Computed values

Measurements on unstrained BeO (P63mc) find a static permittivity of 6.6 (at 10 GHz). r2SCAN gives BeO [P42/mnm] (-1% biaxial strain in the (001) plane) a static relative permittivity of 6.7.
r2SCAN gives Nb2TaZrHfN5 [Imm2, no. 44] a density of states within about 0.2 eV of the Fermi energy of 0.362 states/eV per atom.
PBE predicts that Hf5CN4 [C2/m, no. 12] (ε_[010] = -1%, uniaxial) has a density of states within about 0.2 eV of the Fermi energy of 0.277 states/eV per atom, an energy difference ΔE with respect to the unstrained lattice of 1.502 meV/atom and a uniaxial normal stress (compression negative) of -4.035 GPa.
PBEsol predicts that Ni3Pd2CoFe2 [C2/m, no. 12] (-0.8% biaxial strain parallel to (010)) has a density of states within about 0.2 eV of the Fermi energy of 0.739 states/eV per atom, a near-EF spin polarization of -62.70 %, a highest spin moment of any atom of 2.927 μ_B and an energy difference ΔE with respect to the unstrained lattice of 2.331 meV/atom.
PBEsol predicts that HfGeSi4N8 [I-4, no. 82] ([001] axis strained by +1.5%, remaining dimensions unchanged) has a mean nearest-neighbour distance of 1.774 Å, a minimum first-shell coordination distance d_min of Hf of 2.003 Å and a maximum first-shell bond length around hafnium of 2.003 Å.
PET-OMAD-S (machine-learned potential) gives CaMg2PBi [P3m1] an elastic modulus C44 of 34.61 GPa.
PBE gives Al6RuNi [P-6m2, no. 187] a V/N of 15.0 Å³/atom.
PET-MAD-S 1.6 (machine-learned potential) gives HfZrCN [P4/mmm] (at 1.5 GPa) (remark: without LO-TO splitting) a highest Γ-point phonon frequency of 503 cm^-1.
PW91 gives GaB2As3 [Imm2, no. 44] (+0.5% biaxial strain parallel to (001)) a hole effective mass (harmonic mean over directions) of 0.199 m₀.
Measurements on AuZn (CsCl type, Pm-3m) at ambient pressure find a band gap of 0 eV (a metal, no gap). r2SCAN gives B2 AuZn [Pm-3m] (at 10 GPa) a theoretical band gap of 0.00 eV.
PBEsol gives a sheet of GaInS2 an electron band mass of 0.21 m₀.
PBEsol+D3 gives Zn2SeTe [P3m1] (+3% biaxial strain in the (0001) plane) an energy difference ΔE with respect to the unstrained lattice of 14.47 meV/atom and a half-trace of the in-plane stress tensor (compression negative) of 2.885 GPa.
WC gives NiCo6Fe7 [P2/m, no. 10] a theoretical band gap of 0.00 eV.
PBEsol gives GaBNAs [P-6m2, no. 187] a hole effective mass (harmonic mean over directions) of 0.216 m₀.
SevenNet-l3i5 (machine-learned potential) predicts that CsCl-type PdLi [Pm-3m, no. 221] has a formation enthalpy of -0.43 eV/atom.
PBE predicts that W2S3Se [P3m1, no. 156] (remark: doubtful: it includes the strain energy of another functional's geometry) has a formation enthalpy of -0.77 eV/atom.
When unstrained BaTiO3 (phase not stated) is measured, the electron mass is 10 m_e (smallest effective mass, slightly oxygen-deficient). PBEsol gives orthorhombic perovskite barium metatitanate (+2.4% biaxial strain parallel to (001)) (remark: doubtful: the result may have an error that comes from the set-up or the analysis) an electron band mass of 1.14 m₀.
Measurements on Si0.5Ge0.5 (alloy, amorphous) find an optical gap of 1.45 eV (film, hydrogenated a-Si,Ge:H, about 50 at.% Ge, glow discharge, Tauc plot). LDA gives zinc-blende SiGe [F-43m, no. 216] (at 4 GPa) a theoretical band gap of 0.37 eV.
PBEsol predicts that NiPd5Ge3 [Amm2, no. 38] (ε_[010] = +1.2%, uniaxial) has a cell length a of 3.415 Å, a cell parameter along the b axis of 11.55 Å, a lattice constant c of 6.512 Å, a density of 10.46 g/cm3, a mean nearest-neighbour distance of 2.459 Å and a minimum first-shell coordination distance d_min of Ge of 2.375 Å.
PBE gives LaCsNF [R3m, no. 160] (ε_[11-20] = +1.5%, uniaxial) a lattice constant c of 21.45 Å, a density of 5.450 g/cm3, a mean nearest-neighbour distance of 2.666 Å, a minimum first-shell coordination distance d_min of La of 2.401 Å, a maximum first-shell bond length around lanthanum of 2.417 Å and an average lateral strain of -0.423 %.
r2SCAN gives GaAl4PAs4 [R3m] (+2% biaxial strain in the (0001) plane, other dimensions held) a static relative permittivity of 11.0.
PET-OMat-S (machine-learned potential) gives Pt3Co3Fe2 [P4mm, no. 99] an incompressibility of 143 GPa.
PET-OMat-S (machine-learned potential) predicts that Ag6SiMoO8 [R3, no. 146] (+1.5% biaxial strain parallel to (10-10)) has a V/N of 16.0 Å³/atom.
PBE gives NiMnPtCo [P4mm, no. 99] a formation enthalpy of -0.02 eV/atom.